Simulation summary

the reaction Mo((CH3)3CN)2(N(CH3)2)2(NH3)* → Mo((CH3)3CN)2(N(CH3)2)2* + NH3* on Mo/N-terminated β-Mo2N(001) / rev-vdW-DF2 / d_TS(Mo-N), breaking bond 3.44 Å / transition-state imaginary-mode wavenumber with immobile slab atoms, sign dropped 92 cm⁻¹ / Q_ads^TS (Bader, net) -1.42 e / zero-point energy correction to the forward activation energy -0.08 eV
reaction Mo((CH3)3CN)(N(CH3)2)* → Mo((CH3)3CN)* + N(CH3)2* on Mo(321) / rev-vdW-DF2 / d_TS(Mo-N), breaking bond 2.73 Å / transition-state imaginary-mode wavenumber with immobile slab atoms, sign dropped 153 cm⁻¹ / Q_ads^TS (Bader, net) -1.17 e / zero-point energy correction to the forward activation energy -0.03 eV